Computed values

## rutile GeO₂ (P4₂/mnm, #136), complex formed by Ga replacing Ge and a vacancy on the O sublattice, charge 0, spin 1/2, about Cs symmetry, nucleus: Ge with 5 O at 1.86 to 1.93 Å, with the most spin
r2SCAN on HSE06 geometries results
remark: this charge is never the stable one
nuclear quadrupole coupling constant C_Q of ⁷³Ge: -17.6 MHz
∫(ρ↑ − ρ↓) dV over the atom's Voronoi cell: 0.358 electrons